Within LAK on r²SCAN geometries, a Zn atom (bonded to 4 O; 3.63 Å from the defect) at an O vacancy (charge 0; the missing O was bonded to 3 In and 1 Ga; nearest metals In at 2.2 Å, Ga at 2.2 Å, In at 2.4 Å, In at 2.8 Å and In at 3.0 Å) in low-density non-crystalline InGaZnO4 (mass density 5.53 g/cm³) (remark: such values missed their lab check; a learned potential made the glass) is found to have a ⁶⁷Zn quadrupolar coupling constant C_Q of 27.1 MHz.